Calculations on a (0001)-oriented Ni3Sn-type La3Al surface (P63/mmc, no. 194) (8.1 Å thick film) with TM (remark: doubtful: it includes the strain energy of another functional's geometry) yield a surface energy per unit area of 1.03 J/m².
Measurements on RuO2 (tetragonal, P42/mnm) find a work function of 5.2 eV. Calculations on the (100) surface of RuO2 (P42/mnm) (11.2 Å film) with DFT (LDA) yield a work function Φ of 6.02 eV.
With DFT-PBEsol, we obtain for a neutral Zr monovacancy (V_Zr) in Sr2ZrAlO6 (Fm-3m, no. 225) (periodic cell with 40 atoms) a N(E) within ~0.4 eV of EF of 0.818 states/eV per atom.
With DFT-PBEsol, we obtain for Mg2Pt3Pd8 (P-1, no. 2) a heat of formation of -0.31 eV atom⁻¹.
With SOGGA, we obtain for MgZr3Co3Ru (Cm, no. 8) a net magnetization of 0.15 Bohr magnetons per atom.
Calculations on a (110)-oriented YScInAl surface (F-43m, no. 216) (5.0 Å thick film) with DFT-PBEsol yield a work function Φ of 3.42 eV.
With PET-OMat-S (machine-learned potential), we obtain for MoN2 (P-6m2, no. 187) an atomic volume of 9.6 A^3/atom.
With HSE12s, we obtain for Nb3VB4 (Pc, no. 7) a N(E) within ~0.4 eV of EF of 0.247 states/eV per atom.
With DFT-PBEsol, we obtain for VFe4AlSi2 (R-3m) an atomic volume of 10.6 A^3/atom.
With hybrid DFT (HSE06), we obtain for a (10-11)-oriented HfNi6Ge6 surface (P6/mmm, no. 191) (7.6 Å thick film) a computed band gap Eg of 0.00 eV.
Calculations on K5LiSbAs (R3m, no. 160) with DFT-PBEsol yield a Voigt–Reuss–Hill shear modulus of 5.61 GPa, a Hill-averaged Young's modulus of 14.94 GPa, a mixing enthalpy with respect to R-3m K5LiSb2 and R-3m K5LiAs2 of 2.948 meV/atom, a νH of 0.332 and a max. Γ phonon freq. (computed cell) of 472.3 cm-1.
Calculations on a neutral O monovacancy (V_O) (next to 1 Ti) in tetragonal BaTiO3 (P4mm, no. 99) (30-atom supercell, elemental reference states) with DFT (LDA) (remark: doubtful: it includes the strain energy of another functional's geometry) yield a defect formation enthalpy ΔHf of 5.79 eV.
With DFT (r2SCAN), we obtain for SrMo6PS7 (P1, no. 1) (middle impurity pair) a closest separation of the P atom pair of 4.687 Å.
With r²SCAN+SOC, we obtain for Sr substituting for Ca in CaMg4Au2 (P42/mnm) (1 in 4) a N(E) within ~0.4 eV of EF of 0.390 states/eV per atom.
Calculations on CsRbAu2S4 (P4/m, no. 83) with DFT (r2SCAN) yield a Voigt–Reuss–Hill shear modulus of 13.59 GPa, a Hill-averaged Young's modulus of 34.93 GPa, a mixing enthalpy with respect to P4/mbm RbAuS2 and P4/mbm CsAuS2 of 1.642 meV/atom, a νH of 0.285, a longitudinal wave velocity of the polycrystalline aggregate of 2.881 km s⁻¹ and a polycrystalline transverse sound velocity of 1.578 km s⁻¹.
Calculations on Mo substituting for Ta in TaNbAl2 (P4/mmm) (1 in 8) with DFT (r2SCAN) yield a N(E) within ~0.4 eV of EF of 0.473 states/eV per atom.
With MS-PBEl, we obtain for a (11-20)-oriented ZrCo2P2 surface (P-3m1, no. 164) (3.6 Å thick film) a work function Φ of 4.20 eV.
With HISS, we obtain for Y incorporated on the Ca sublattice (Y_Ca) (next to 4 Ca and 12 Pt) in Ca3LaPt8 (Cm, no. 8) (substituted fraction x = 1/9) a N(E) within ~0.4 eV of EF of 0.486 states/eV per atom.
Calculations on a (101)-oriented PdZnIn4 surface (P4/mmm, no. 123) (14.8 Å thick film) with DFT-PBEsol yield a surface energy per unit area of 0.74 J/m².
Calculations on the (11-20) surface of PdPbF6 (R-3m) (7.3 Å film) with HSE12s yield a computed band gap Eg of 4.03 eV.
With HISS+SOC, we obtain for a (100)-oriented Cs2HgClBr3 surface (Immm, no. 71) (8.2 Å thick film) a computed Eg^dir of 3.548 eV.
Calculations on AuSn3Te4 (R3m) with r²SCAN+SOC yield a N(E) within ~0.4 eV of EF of 0.352 states/eV per atom.
With DFT (r2SCAN), we obtain for Ag incorporated on the Cu sublattice (Ag_Cu) (site 1 of 2) in SrCu3 (R-3m, no. 166) (doped with 4.17% silver) a length of lattice vector a of 4.207 Å, a c lattice constant of 15.71 Å, a mean dopant–neighbour distance over the 6 closest atoms of 2.539 Å and a volume change per atom of 1.226 %.
Calculations on Cd4Sn2Se3S5 (Pm) with hybrid DFT (HSE06) yield a mixing enthalpy with respect to I-42m Cd2SnSe4 and I-42m Cd2SnS4 of 2.157 meV/atom.